First-principles data

U2Cr30P19 (P-6) | r²SCAN | volume 13 Å³/atom
Cl1 O3 Sb1 Te1 (Pnma, no. 62) | r2SCAN+rVV10 | elastic stiffness C11 46.8 GPa | elastic stiffness C12 18.5 GPa | elastic stiffness C13 25.8 GPa | elastic stiffness C22 94.8 GPa | elastic stiffness C23 21.0 GPa | elastic stiffness C33 54.6 GPa